- Zn-O bond-breaking reaction between HCl and Zn(OH)(H2O)2-OZn(OH)(H2O)2 in water (model cluster for oxides of In, Ga, Zn or Sn, including IGZO and ITO), microsolvated by 3 additional H2O, c(preassociated etchant) = 1 mol/L, entering ligand first adds to the metal center: PBE0-D3(BJ)/SMD//B3LYP-D4 (remark: this method missed its lab check; includes the metal's uptake of water; the metal may hold too few waters; forms with a further bridge, which can be much lower, were left out) Gibbs free energy of the reactant complex relative to the separated reactants at 25 °C -69.0 kJ/mol, relative Gibbs free energy of TS1 (Zn-Cl bond making, Zn-O bond breaking, 25 °C, separated reactants = 0) -54.3 kJ/mol, intermediate free energy referenced to the free reactants (bond not yet broken, entering group other than water bonded to the metal, 25 °C) -94.0 kJ/mol, Gibbs energy of the second transition state relative to the separated reactants (Zn-O forms and Zn-O breaks, 25 °C) -47.3 kJ/mol, Gibbs free energy of the product complex relative to the separated reactants at 25 °C -78.4 kJ/mol
- aqueous-phase H2O2/NH3 oxidation of the Si–Si bond in a SiH(SiH3)2-SiH3 cluster representing silicon, 3 additional explicit water molecules, 1 M preassociated etchant, stepwise oxidation: ωB97M-V/SMD//B3LYP-D4 (remark: this method missed its lab check) Gibbs free energy of the reactant complex relative to the separated reactants at 25 °C 28.5 kJ/mol, G(TS1) − G(separated reactants) for Si–O formation at 25 °C 56.8 kJ/mol, free energy of the intermediate before bond cleavage with respect to the isolated reactants at 25 °C 45.3 kJ/mol, free energy of the second transition state (Si–O bond forming, Si–Si and O–O bonds breaking, hydrogen transfer) with respect to the isolated reactants at 25 °C 87.3 kJ/mol, Gibbs free energy of the product complex relative to the separated reactants at 25 °C -450.5 kJ/mol
- breaking of the Ga-As bond in a cluster model of GaAs, GaCl2(H2O)-AsH2, on reaction with HF in the aqueous phase, explicit solvation by 3 further H2O, 1 mol dm⁻³ etchant, mechanism in which the metal first coordinates the new ligand: LC-ωPBE-D3(BJ)/SMD//B3LYP-D4 (remark: this method missed its lab check; includes the metal's uptake of water; the metal may hold too few waters) Gibbs free energy of the reactant complex relative to the separated reactants at 25 °C 2.6 kJ/mol, Gibbs free energy of the first transition state (Ga-F bond formation and H transfer) relative to the separated reactants at 25 °C 28.5 kJ/mol, relative Gibbs energy of intermediate 1 (bond intact, new group other than H2O on the metal center, 25 °C, separated reactants = 0) 2.1 kJ/mol, relative Gibbs energy of TS2 (hydrogen transfer, 25 °C, separated reactants as zero) 35.7 kJ/mol, Gibbs free energy of the second intermediate (bond intact, new non-water ligand on the metal) relative to the separated reactants at 25 °C 1.4 kJ/mol, Gibbs free energy of the product complex relative to the separated reactants at 25 °C -15.4 kJ/mol
- cleavage of the Ge–Si bond by aqueous F⁻ in the Ge(SiH3)(OH)2-SiH3 cluster model of SiGe, no further explicit waters, etchant at 1 mol/L, associative path: ωB97M-V/C-PCM//B3LYP-D4 (remark: this method missed its lab check; with so few waters the separated reactants lie too high, so the etchant seems too reactive) Gibbs free energy of the reactant complex relative to the separated reactants at 25 °C -23.0 kJ/mol, G(TS1) − G(separated reactants) for Ge–F formation at 25 °C -12.2 kJ/mol, free-energy difference at 25 °C (first intermediate, an adduct, minus separated reactants) -31.0 kJ/mol, relative free energy of TS2 at 25 °C (Ge-Si cleavage, separated reactants taken as zero) 38.2 kJ/mol, ΔG(IM2) relative to isolated reactants (bond cleaved, new group on central atom, T = 25 °C) 34.0 kJ/mol, free energy of the H-transfer transition state TS3 relative to the isolated reactants at 25 °C 51.0 kJ/mol
- water attack on cluster-modeled ZrO2 (ZrF3-OZr(OH)3) with Zr-O bond rupture in aqueous solution, hydrolysis pathway, in pure water, 3 extra water molecules treated explicitly: PBE0-D3(BJ)/SMD//B3LYP-D4 (remark: this method missed its lab check; includes the metal's uptake of water; the metal may hold too few waters; forms with a further bridge, which can be much lower, were left out) Gibbs free energy of the reactant complex relative to the separated reactants at 25 °C -65.0 kJ/mol, free energy change from the separate reactants to the Zr-O bond-breaking transition state at 25 °C -16.9 kJ/mol, Gibbs free energy of the product complex relative to the separated reactants at 25 °C -53.5 kJ/mol
- HF2⁻-induced Ge–Ge cleavage of GeH2(GeH3)-GeH3 in water (cluster model for Ge), explicit solvation by 3 extra waters, 1 molar etchant, direct channel, not via an adduct: LC-ωPBE-D3(BJ)/SMD//B3LYP-D4 (remark: this method missed its lab check) Gibbs free energy of the reactant complex relative to the separated reactants at 25 °C 28.2 kJ/mol, Gibbs energy of the transition state relative to the separated reactants (Ge-F forms, Ge-Ge breaks and H transfer, 25 °C) 162.8 kJ/mol, Gibbs free energy of the product complex relative to the separated reactants at 25 °C 43.5 kJ/mol
- Si-N bond scission by aqueous HF in Si(NH2)2F-NHSiH3 (a model cluster for Si3N4), no further explicit waters, etchant at 1 mol/L, associative path: ωB97M-V/C-PCM//B3LYP-D4 (remark: this method missed its lab check) Gibbs free energy of the reactant complex relative to the separated reactants at 25 °C -6.1 kJ/mol, Gibbs free energy of the first transition state (Si-F bond formation and H transfer) relative to the separated reactants at 25 °C 52.9 kJ/mol, free energy ΔG of the reaction intermediate referenced to infinitely separated reactants (adduct, 25 °C) -36.5 kJ/mol, relative free energy of TS2 at 25 °C (Si-N cleavage, separated reactants taken as zero) -38.5 kJ/mol, Gibbs free energy of the product complex relative to the separated reactants at 25 °C -49.3 kJ/mol
- aqueous Si(OSiH3)3-OH + H2PO4⁻ reaction (Si–O cleavage, SiO2 cluster model), associative pathway, 3 additional explicit waters, etchant concentration 1 mol/L: ωB97M-V/C-PCM//B3LYP-D4 (remark: this method missed its lab check) Gibbs free energy of the reactant complex relative to the separated reactants at 25 °C 13.9 kJ/mol, G(TS1) − G(separated reactants) for Si–O formation at 25 °C 42.6 kJ/mol, free energy ΔG of the reaction intermediate referenced to infinitely separated reactants (adduct, 25 °C) 30.9 kJ/mol, free-energy change from the separated reactants to the second transition state (Si–O bond scission accompanied by hydrogen transfer) at 25 °C 47.3 kJ/mol, Gibbs free energy of the product complex relative to the separated reactants at 25 °C 15.8 kJ/mol
- breaking of the Ga-Sb bond in a cluster model of GaSb, GaCl2(H2O)-SbH2, on reaction with HBr in the aqueous phase, microsolvated by 3 additional H2O, c(preassociated etchant) = 1 mol/L, entering ligand first adds to the metal center: ωB97M-V/C-PCM//B3LYP-D4 (remark: this method missed its lab check; a structure keeps a stray imaginary mode; includes the metal's uptake of water; the metal may hold too few waters) Gibbs free energy of the reactant complex relative to the separated reactants at 25 °C 10.9 kJ/mol
- the aqueous oxidation of the Si-C bond of Si(OH)3-CH3 (a cluster model of a low-k organosilicate) by H2O2, 3 further explicit waters, etchant at 1 mol/L, multistep oxidation: LC-ωPBE-D3(BJ)/SMD//B3LYP-D4 (remark: this method missed its lab check) Gibbs free energy of the reactant complex relative to the separated reactants at 25 °C 21.7 kJ/mol, free energy ΔG of the reaction intermediate referenced to infinitely separated reactants (adduct, 25 °C) 109.0 kJ/mol, Gibbs energy of the second transition state relative to the separated reactants (C-O forms, Si-C breaks and O-O breaks, 25 °C) 199.8 kJ/mol, Gibbs free energy of the product complex relative to the separated reactants at 25 °C -313.7 kJ/mol
- Si-N bond scission by aqueous HCl in Si(NHSiH3)2(OH)-NHSiH3 (a model cluster for Si3N4), associative reaction path, 1 M etchant as a preformed complex, 3 added explicit waters: ωB97M-V/C-PCM//B3LYP-D4 (remark: this method missed its lab check) Gibbs free energy of the reactant complex relative to the separated reactants at 25 °C -2.9 kJ/mol, G(TS1) − G(separated reactants) for Si–Cl formation at 25 °C 37.6 kJ/mol, free energy ΔG of the reaction intermediate referenced to infinitely separated reactants (adduct, 25 °C) 38.2 kJ/mol, relative free energy of TS2 at 25 °C (Si-N cleavage, separated reactants taken as zero) 41.4 kJ/mol, Gibbs free energy of the product complex relative to the separated reactants at 25 °C 12.9 kJ/mol
- aqueous Si(OH)3-NHSi(CH3)3 + OH⁻ reaction (Si–N cleavage, SiCN cluster model), associative pathway, 3 additional explicit waters, etchant concentration 1 mol/L: ωB97M-V/C-PCM//B3LYP-D4 (remark: this method missed its lab check) Gibbs free energy of the reactant complex relative to the separated reactants at 25 °C -0.8 kJ/mol, G(TS1) − G(separated reactants) for Si–O formation at 25 °C 43.7 kJ/mol, free-energy difference at 25 °C (first intermediate, an adduct, minus separated reactants) 27.2 kJ/mol, relative Gibbs energy of TS2 (hydrogen transfer, 25 °C, separated reactants as zero) 54.9 kJ/mol, G(INT2, adduct) − G(separated reactants) at 25 °C 37.9 kJ/mol, Gibbs free energy of TS3 (Si-N bond cleavage and H transfer) relative to the separated reactants at 25 °C 37.6 kJ/mol
- aqueous cleavage of the B-N bond of B(OH)2-NHBH2 (a cluster model of boron nitride) by H3PO4, associative pathway, 3 additional explicit waters, etchant concentration 1 mol/L: PBE0-D3(BJ)/SMD//B3LYP-D4 (remark: this method missed its lab check) Gibbs free energy of the reactant complex relative to the separated reactants at 25 °C 18.1 kJ/mol, G(TS1) − G(separated reactants) for B–O formation at 25 °C 54.9 kJ/mol, free-energy difference at 25 °C (first intermediate, an adduct, minus separated reactants) 42.8 kJ/mol, relative Gibbs energy of TS2 (hydrogen transfer, 25 °C, separated reactants as zero) 44.4 kJ/mol, G(INT2, adduct) − G(separated reactants) at 25 °C 45.5 kJ/mol, ΔG(TS3, 4 H transfers) vs. separated reactants at 25 °C 78.4 kJ/mol
- aqueous-phase reaction of SiH3-OH with F⁻ that breaks the Si–O bond, associative pathway, 3 additional explicit waters, etchant concentration 1 mol/L: DLPNO-CCSD(T)/CBS//B3LYP-D4 plus ωB97M-V/SMD solvation (remark: this method missed its lab check) Gibbs free energy of the reactant complex relative to the separated reactants at 25 °C 23.3 kJ/mol, G(TS1) − G(separated reactants) for Si–F formation at 25 °C 48.2 kJ/mol, free energy ΔG of the reaction intermediate referenced to infinitely separated reactants (adduct, 25 °C) 33.1 kJ/mol, Gibbs free energy of the product complex relative to the separated reactants at 25 °C 33.7 kJ/mol
- aqueous-phase peracetic acid oxidation of the Ge-Si bond in a GeH2(SiH3)-SiH3 cluster representing SiGe, one-step oxidation pathway at c_etchant = 1 M, model with 3 additional explicit H₂O: r2SCAN-D4/SMD//B3LYP-D4 (remark: this method missed its lab check) Gibbs free energy of the reactant complex relative to the separated reactants at 25 °C 24.2 kJ/mol, Gibbs energy of the transition state relative to the separated reactants (Ge-O forms, Si-O forms, Ge-Si breaks, O-O breaks and 2 H transfers, 25 °C) 70.9 kJ/mol, Gibbs free energy of the product complex relative to the separated reactants at 25 °C -386.1 kJ/mol
- aqueous cleavage of the Si-O bond of Si(CH3)3-OSi(OH)3 (a cluster model of a silylated oxide or low-k film) by F⁻, associative pathway, 3 additional explicit waters, etchant concentration 1 mol/L: DLPNO-CCSD(T)/CBS//B3LYP-D4 plus ωB97M-V/SMD solvation (remark: this method missed its lab check) Gibbs free energy of the reactant complex relative to the separated reactants at 25 °C 23.5 kJ/mol, G(TS1) − G(separated reactants) for Si–F formation at 25 °C 97.3 kJ/mol, free energy ΔG of the reaction intermediate referenced to infinitely separated reactants (adduct, 25 °C) 81.5 kJ/mol, relative free energy of TS2 at 25 °C (Si-O cleavage, separated reactants taken as zero) 87.7 kJ/mol, Gibbs free energy of the product complex relative to the separated reactants at 25 °C 56.5 kJ/mol